With r²SCAN+D4, we obtain for Cd(OH)F (cadmium hydroxyfluoride) in R3m, No. 160 a formation energy from the elements of -1.7 eV per atom.
Calculations on CsSi17P3 in Pmmn with r²SCAN+rVV10 yield a calculated E_g of 0.6 eV.
Calculations on monoclinic scandium oxyfluoride in P2_1/c, No. 14 with r²SCAN yield a formation energy from the elements of -4.1 eV per atom.
With r²SCAN, we obtain for Al8Pt4LiNa in R-3m, No. 166 a calculated E_g of 0.0 eV.
Calculations on Ni2NbSn in Fm-3m with r²SCAN+rVV10 yield a formation energy from the elements of -0.2 eV per atom.
Calculations on the Ga2Ge2S5 (100) surface in Pna2_1, No. 33 with r²SCAN (remark: perhaps lowered by a distortion) yield a γ_surf of 0.3 J/m2.
With r²SCAN, we obtain for NaLiSiB3 in P63mc a B_0 of 43 GPa.
With r²SCAN, we obtain for V3CaO6 in P4_2/nmc, No. 137 a formation energy from the elements of -2.8 eV per atom.
With r²SCAN, we obtain for CdP2H in C2221 a calculated E_g of 1.8 eV.
Calculations on Ti9B4C7 in R-3m, No. 166 with r²SCAN yield a B_0 of 260 GPa.
With r²SCAN+rVV10, we obtain for Ca13KSb7 in P4/nmm, No. 129 a volume of 32 A^3/atom.
With r²SCAN, we obtain for the monoclinic Pt3Si (110) surface (slab: large) a H adsorption energy (r2SCAN) of -0.62 eV, a S adsorption energy (r2SCAN) of -1.43 eV and a r2SCAN-calculated ΔΔE_ads(H − S) of 0.81 eV.
Calculations on the monoclinic zirconia (-111) surface with r²SCAN yield a VBM depth below vacuum of 6.8 eV.
Calculations on Ga5SbAs4 in I-4, No. 82 with G0W0 with spin-orbit coupling yield a calculated E_g of 1.1 eV.
With HSE, we obtain for Ca3Ba2Si2N6 in C2/c, No. 15 a calculated direct gap E_g^dir of 3.06 eV.
With PET-MAD corrected by r²SCAN+U, by classical dynamics, we obtain for MgCu2O4 in I4_1/amd, No. 141 (remark: an upper limit) a log10 O self-diffusivity (or upper limit) in MD simulations with a DFT-corrected force field at T = 1200 K and 2% O-site vacancy concentration of -7.69 cm²/s and a base-10 logarithm of the partial ionic conductivity of oxygen at 1200 K with 2% of O sites unoccupied (value or upper bound) of -2.19 log₁₀ of S/cm.
With HSE06, as a correction to r²SCAN+rVV10, we obtain for the (0001) surface of Cs2NaSb in P63/mmc an ionisation energy calculated with HSE06 of 1.92 eV and a HSE06 electron affinity of the most stable surface of 0.70 eV.
With HSE, we obtain for RbTiO4H3 in R-3, No. 148 a formation energy from the elements of -1.9 eV per atom.
Calculations on ZnNi2Mg3La3 in P-62m, No. 189 with r²SCAN yield a formation energy from the elements of -0.2 eV per atom.
With r²SCAN, we obtain for the (110) surface of Zr5Te4 in I4/m (slab: large) a H adsorption energy (r2SCAN) of -0.74 eV, a N adsorption energy (r2SCAN) of -0.63 eV and a r2SCAN-calculated ΔΔE_ads(H − N) of -0.11 eV.
Calculations on Zn3Sr4Si20 in Pm-3n, No. 223 with r²SCAN yield a density ρ of 3.34 g/cm³, a decomposition energy ΔE_d (compound minus competing phases) of 32 meV atom⁻¹, a cohesive energy (E_coh) of 4.09 eV per atom and a density of states at the Fermi level of 0.15 per eV per atom.
Calculations on AlN (aluminum nitride) with r²SCAN yield a calculated direct gap E_g^dir of 4.88 eV. Measurements on it find a band gap of 5.9 eV (wurtzite, 300 K).
Calculations on the (010) surface of ScAl3O6 in Pna21 with G0W0@r²SCAN, with the vacuum from r²SCAN (remark: a learned potential puts a cut that couldn't be used 0.37 J/m² lower) yield an E_vac − E_VBM (G0W0, lowest-energy surface) of 10.42 eV and a one-shot GW electron affinity at the most stable facet of 1.95 eV.
With HSE, we obtain for GaO2H2F in Cc, No. 9 a calculated direct gap E_g^dir of 5.76 eV and a bandgap calculated with spin–orbit coupling (SOC) of 5.76 eV.
With r²SCAN+rVV10, we obtain for Mo4KC14S8 in P3, No. 143 a volume of 16 A^3/atom.
With r²SCAN, we obtain for the (103) surface of LiCd2AlTe4 in I-4 a γ_surf of 0.4 J/m2.
With r²SCAN, we obtain for TlAg2Zn2As3O12 in C2/c, No. 15 a volume of 13 A^3/atom.
Calculations on Ti4Zn3SrO12 in Im-3, No. 204 with G0W0@r²SCAN (with r²SCAN's spin-orbit coupling added) yield a calculated smallest direct gap from G0W0 with spin-orbit coupling of 3.78 eV and a calculated difference between the direct and fundamental band gaps (G0W0+SOC) of 0.00 eV.
With r²SCAN, we obtain for O as a dilute alloying solute in AlZr3C2 MAX phase in P6_3/mmc, No. 194 an enthalpy of solution of O substituting for C of -5.56 eV, a C-site substitutional solution enthalpy of O at solute saturation of 0.23 eV and a volume change per O atom substituting for C of -4.4 Å3.
Calculations on 4Hb-TaS2 in P63/mmc with optB86b-vdW yield a formation energy from the elements of -1.1 eV per atom. In experiments on TaS2 (phase not stated), the formation enthalpy is -354 kJ/mol (298.15 K).
Calculations on SrBON in R3c (gap: HSE06, wavelength: 589, thickness: 500) with an independent-particle absorption spectrum (r²SCAN, shifted to HSE06's gap) yield a calculated blueshift of the optical absorption onset from the electronic band gap of 0.65 eV, a 589 nm refractive index of 1.89 and a birefringence at 589 nm of 0.115.
Calculations on La2SrO3S in R3m, No. 160 with r²SCAN yield a density ρ of 5.50 g/cm³, a decomposition energy ΔE_d (compound minus competing phases) of 43 meV atom⁻¹ and a cohesive energy (E_coh) of 6.31 eV per atom.